DFT results

| compound | symmetry | method | result |
|---|---|---|---|
| LuTl3 | Pm-3m | DFT-r2SCAN | number of 5d electrons per lutetium atom in filled states 2.1; Lu 5d-band center vs. EF (occupied states) -2.45 eV; number of 4f electrons per lutetium atom in filled states 14; Lu 4f-band center vs. EF (occupied states) -5.87 eV; number of 6s electrons per thallium atom in filled states 1.3; Tl 6s-band center vs. EF (occupied states) -6.29 eV |
| CrMn2Fe6 | C2/m | DFT-r2SCAN | number of 3d electrons per chromium atom in filled states 4.9; Cr 3d-band center vs. EF (occupied states) -2.93 eV; number of 3d electrons per manganese atom in filled states 5.8; Mn 3d-band center vs. EF (occupied states) -2.20 eV; number of 3d electrons per iron atom in filled states 6.8; Fe 3d-band center vs. EF (occupied states) -2.41 eV |
| K2CaCeTe4 | P2/m | r2SCAN+rVV10 | number of 3p electrons per potassium atom in filled states 6.0; centre of gravity of the occupied K 3p states with respect to the top of the valence band -13.41 eV; number of 5d electrons per cerium atom in filled states 2.1; number of 4f electrons per cerium atom in filled states 1.1; centre of gravity of the occupied Ce 4f states with respect to the top of the valence band -0.58 eV; number of 5s electrons per tellurium atom in filled states 1.8 |
| TbMgNi | Cmcm | DFT-r2SCAN | number of 5d electrons per terbium atom in filled states 2.5; Tb 5d-band center vs. EF (occupied states) -2.04 eV; number of 3d electrons per nickel atom in filled states 8.9; Ni 3d-band center vs. EF (occupied states) -1.86 eV |
| Sr2ErCu2GaO7 | Ima2 | r2SCAN+U | number of 5d electrons per erbium atom in filled states 1.2; centre of gravity of the occupied Er 5d states with respect to the top of the valence band -3.51 eV; number of 3d electrons per copper atom in filled states 9.2; centre of gravity of the occupied Cu 3d states with respect to the top of the valence band -3.77 eV; number of 4s electrons per gallium atom in filled states 0.5; centre of gravity of the occupied Ga 4s states with respect to the top of the valence band -5.62 eV |
| Y4PdPS2 | P2/m | DFT-r2SCAN | number of 4d electrons per yttrium atom in filled states 2.0; Y 4d-band center vs. EF (occupied states) -3.12 eV; number of 4d electrons per palladium atom in filled states 9.3; Pd 4d-band center vs. EF (occupied states) -3.53 eV; number of 3p electrons per phosphorus atom in filled states 4.0; P 3p-band center vs. EF (occupied states) -3.10 eV |
| BaAg2Sn | R-3m | DFT-r2SCAN | number of 5p electrons per tin atom in filled states 3.8; Sn 5p-band center vs. EF (occupied states) -2.32 eV |
| C10H8F2O2 | P-1 | r2SCAN+rVV10 | number of 2p electrons per carbon atom in filled states 2.5; centre of gravity of the occupied C 2p states with respect to the top of the valence band -3.95 eV; number of 1s electrons per hydrogen atom in filled states 0.7; centre of gravity of the occupied H 1s states with respect to the top of the valence band -5.38 eV; number of 2p electrons per oxygen atom in filled states 4.4; centre of gravity of the occupied O 2p states with respect to the top of the valence band -3.37 eV |